Simulation summary

At the transition-state theory on r²SCAN+rVV10 level, the reaction O-H* + AlMe2(OiPr) → O-AlMe(OiPr)* + CH4 (AlMe2(OiPr) = isopropoxodimethylaluminium) at a full inhibitor layer of (dimethylamino)trimethylsilane (bound by SiMe3(NMe2) + H* → SiC3H9* + C2H7N; 2.8 per nm²) on a-SiO2 slab with 4.1 surface OH per nm² (1.45 nm² slab cell, gas phase at 10 Pa) (remark: not checked against measurements; one patch of a glass that a learned potential made; the slab has a lower form; with estimated vibrations) shows a log10 of the pre-exponential factor for the reaction from the adsorbed state in s⁻¹ at 250 °C of 9.4 and a log k (base 10, k in s⁻¹) for the surface reaction from the adsorbed state at 250 °C of 1.8.
According to transition-state theory on r²SCAN+rVV10, the reaction [C5H7O2]* + Zr(NMe2)4 → NMe2* + [C5H7O2]Zr(NMe2)3* (Zr(NMe2)4 = tetrakis(dimethylamido)zirconium) at a full inhibitor layer of acetylacetone (enol) (bound by Hacac → C5H7O2* + ½ H2; 2.7 per nm²) on bare W(110) slab (1.48 nm² slab cell, gas phase at 10 Pa) (remark: not checked against measurements; a higher saddle may lie on the way; with estimated vibrations) has a log10 of the pre-exponential factor for the reaction from the adsorbed state in s⁻¹ at 250 °C of 8.0 and a log k (base 10, k in s⁻¹) for the surface reaction from the adsorbed state at 250 °C of -19.4.
At the transition-state theory on r²SCAN+rVV10 level, the reaction [C4H9S]* + SiH3(NiPr2) → NiPr2* + [C4H9S]SiH3 (SiH3(NiPr2) = (diisopropylamino)silane) at a full inhibitor layer of butanethiol (bound by BuSH → C4H9S* + ½ H2; 6.1 per nm²), less one molecule per cell, on bare Cu(111) slab (1.48 nm² slab cell, gas phase at 10 Pa) (remark: not checked against measurements; a surface atom is drawn up, over an unknown barrier; from a constrained structure, not a true saddle; with estimated vibrations) shows a log10 of the pre-exponential factor for the reaction from the adsorbed state in s⁻¹ at 250 °C of 12.4 and a log k (base 10, k in s⁻¹) for the surface reaction from the adsorbed state at 250 °C of -20.4.
At the transition-state theory on r²SCAN+rVV10 level, the reaction Ru(dmbd)(CO)3 → Ru(CO)3* + dmbd* (Ru(dmbd)(CO)3 = tricarbonyl(2,3-dimethylbutadiene)ruthenium) at a full inhibitor layer of acetylacetone (enol) (bound by Hacac → C5H7O2* + ½ H2; 3.4 per nm²), less one molecule per cell, on bare (100) face of TiN (1.78 nm² slab cell, gas phase at 10 Pa) (remark: not checked against measurements; from a constrained structure, not a true saddle; its electronic state is in doubt; with estimated vibrations) shows a log10 of the pre-exponential factor for the reaction from the adsorbed state in s⁻¹ at 250 °C of 11.1 and a log k (base 10, k in s⁻¹) for the surface reaction from the adsorbed state at 250 °C of -12.5.